HfMoN [P3m1, trigonal] | SevenNet-l3i5 (machine-learned potential) (remark: without LO-TO splitting) | highest optical phonon frequency at Γ 536 1/cm